Calculated properties

r²SCAN+rVV10 gives the band of the O-C stretch of CH3 bonded to O (one mode per cell) at the reacting site before the step OMe* + H* → MeOH (earlier: MeOH dissociates at a bond to H) on bare Mo(110) (1.1 nm² cell) a mean bond distance of the stretching bonds of 1.437 Å and a Cartesian IFC between the bonded atoms in the bond direction of 17.6 eV/Å². DFT (PBEsol) gives the band of the antisymmetric Hf-Cl stretch of Cl bonded to Hf (one mode per cell) at the reacting site before the step O-HfCl3* + iPrOH → O-HfCl2(OiPr)* + HCl (earlier: HfCl4 binds at O-H and loses Cl as HCl) on α-cristobalite SiO<sub>2</sub>(101) surface with 4.9 single silanol groups per nm² (simulation cell of 1.6 nm²) a mean bond distance of the stretching bonds of 2.369 Å.